Calculated properties

We ran RPBE on an isolated Mo adatom on C11b-phase MoSi$_2$(110) with Mo/Si termination (unreconstructed surface) (remark: the same calculation in r2SCAN missed its lab check on pure metals' adatoms; its lowest form is Mo on Si's site plus Si adatom; uses lower magnetic states in which it wasn't relaxed; this ideal face wouldn't be stable in equilibrium) and found that its hopping barrier along [$\bar{1}$10] is 1.79 eV, its migration barrier along [$\bar{1}$10] relative to the lowest metastable state on the path is 0.33 eV, its migration barrier perpendicular to [$\bar{1}$10] is 1.67 eV and its E$_m$ across [$\bar{1}$10] (from the lowest metastable state on the path) is 0.21 eV. When one Kr atom in non-crystalline GeSe$_2$ (guest stationary in the most stable position of one cell, its centre 3.34 Å from the nearest atom of the empty glass, nearest guest–host pair Kr–Se at 3.67 Å) is calculated with r²SCAN+rVV10 (remark: a learned potential made the glass), the highest harmonic frequency of the guest (host atoms fixed) is 70 cm⁻¹, the harmonic wavenumber ν̃ of the 2nd highest guest mode in a rigid glass matrix is 40 cm⁻¹ and the 3rd largest harmonic wavenumber of the guest species with the host immobilized is 40 cm⁻¹. We ran DD-PBE0 on HSE06 geometries on the Si$_{\mathrm{Hf}}$-Si$_{\mathrm{Hf}}$ associate in ordered Hf$_{0.5}$Zr$_{0.5}$O$_2$ (Pc, monoclinic) (polar orthorhombic phase, Hf and Zr in alternate (001) planes, charge -1, spin 1/2, about C1 symmetry, nucleus: O with 1 Si at 1.67 Å and 2 Zr at 2.19 to 2.38 Å, 2.38 Å from the atom with the most spin) (remark: this charge is never the stable one) and found that its ¹⁷O hyperfine coupling (A$_{xx}$ + A$_{yy}$ + A$_{zz}$)/3 is -1.33 MHz, its ¹⁷O anisotropic HFCC A$_{aniso}$ (A∥ = A$_{iso}$ + 2A_aniso) is -3.24 MHz, its ¹⁷O quadrupole coupling constant is -3.62 MHz and its N↑ − N↓ in the atom's Voronoi cell is 0.044 electrons. When a Br$_{\mathrm{i}}$ center in AlTi (P4/mmm, tetragonal) (p(Br$_2$) = 1 bar, compound formation neglected) is calculated with RPBE on rescaled r²SCAN geometries (remark: not checked against measurements; run without spin, though r2SCAN would give the crystal moments), the log10 of the bromine solubility (atoms per host atom) at 100 °C is -59.0, the log10 of the bromine solubility (atoms per host atom) at 400 °C is -35.0 and the log10 of the bromine solubility (atoms per host atom) at 800 °C is -23.8. We ran r²SCAN molecular dynamics on one impact of a neutral 25 eV Ar atom on AlN(0001) with 3/4 ML NH$_2$ and 1/4 ML NH$_3$ on the Al top layer (0° incidence (along the normal), aimed 0.1 Å from the top Al atom, passing an H 0.6 Å above the top at 0.75 Å and another H 0.5 Å above the top at 0.90 Å, slab temperature 0 K) (remark: the total energy wasn't well conserved; one trajectory, not a mean) and found that its residual kinetic energy of the retained atoms when the run ends at 277 fs is 7.10 eV, its ΔPE at the last time step (277 fs) is 7.97 eV and its cumulative energy removed by heat-bath damping at the end of the run (t = 277 fs) is 7.41 eV. We ran transition-state theory with Eckart tunneling on ωB97M-V//ωB97X-D3(BJ) on the gas-phase protolysis GaClF2 + HCl → GaCl2F + HF (remark: this method missed its lab check on rates; overstated, as the saddle lies below the reactants) and found that its log10 P$_{rxn}$ (per collision, T = 100 °C, high-pressure limit) is -0.3, its log10 P$_{rxn}$ (per collision, T = 200 °C, high-pressure limit) is -0.9, its log10 P$_{rxn}$ (per collision, T = 300 °C, high-pressure limit) is -1.4 and its log10 P$_{rxn}$ (per collision, T = 400 °C, high-pressure limit) is -1.7. When a Co$_{\mathrm{Ti}}$ center in anatase TiO$_2$ (I4$_1$/amd, tetragonal) (charge -1, spin 2, about Cs symmetry, nucleus: Ti with 6 O at 1.87 to 2.00 Å, 3.78 Å from the atom with the most spin) is calculated with PBEsol on HSE06 geometries, the N↑ − N↓ in the atom's Voronoi cell is 0.026 electrons. When the reaction Ru(CO)4* → Ru(CO)3* + CO* on Ru(0001) precovered with 7.9 CO per nm² (1.02 nm² cell) is calculated with rev-vdW-DF2 (remark: this method missed its lab check on clean surfaces' barriers; only an estimate, as no saddle converged), the apparent activation energy relative to the gas-phase reactant is -3.25 eV.